1. α-cristobalite SiO2(101) with a single-silanol density of 4.9 nm⁻², band of the bend of OH bonded to Ta (mixed with the antisymmetric Ta-O stretch of OH bonded to Ta; the 3rd highest in wavenumber of 3 such; one mode per cell) at the reacting site before the step Ta-O-H* + HfCl4 → Ta-O-HfCl3* + HCl (earlier: TaCl5 binds at O-H and loses Cl as HCl, then H2O replaces the grafted group's Cl with OH, releasing HCl (four times)), cell area 1.6 nm²: r²SCAN+rVV10 (remark: such values missed their lab check in r2SCAN+rVV10) harmonic vibrational frequency 541 cm⁻¹, harmonic frequency of the deuterated isotopologue (D replacing H) 425 cm⁻¹